Computed values

PbZrF6 in Cmme; r²SCAN; electron effective mass along a 0.73 mₑ; me* along c 49 mₑ
CsSc(SeO3)2 in Pnma; r²SCAN; me* along b 1.4 mₑ; electron effective mass along a 3.8 mₑ; me* along c 8.2 mₑ